According to HSE06+D3(BJ), the H interstitial near the amorphous HfO2/monolayer MoS2 interface (host a-HfO2, depth from interface 2: 5.4 Å, bonded neighbors: 1 O at q = +1, 3 Hf at q = -1) (remark: one site in one model; one charge is only metastable; this method missed its lab check) has an ε(+1/-1) − E_VBM (monolayer MoS2) of 3.07 eV, a transition level below conduction band of monolayer MoS2 (+1/-1) of -0.95 eV, an Et − Ev (+1/-1), a-HfO2 of 3.94 eV and an Ec − E(+1/-1), amorphous HfO2 of 1.61 eV.
At the HISS level, an O dangling bond backed by a single Si near the interface of amorphous SiO2 deposited on monolayer MoS2 (0.5 Å deep in a-SiO2, measured from interface 1) (remark: one site in one model; a metastable level in HSE06; includes a wider rearrangement of the stack; not converged with the cell's size; the same calculation in HSE06 missed its lab check) shows an ε(+1/0) − E_VBM (monolayer MoS2) of 1.32 eV and an ε(0/-1) − E_VBM (monolayer MoS2) of 0.72 eV.
At the TASK level, an O dangling bond (backed by two Al) near the interface of amorphous Al2O3 on monolayer MoS2 (2.1 Å into the amorphous Al2O3 from interface 2) (remark: one site in one model; one charge is only metastable; the same calculation in HSE06 missed its lab check) shows an ε(0/-1) − E_VBM (monolayer MoS2) of -0.31 eV.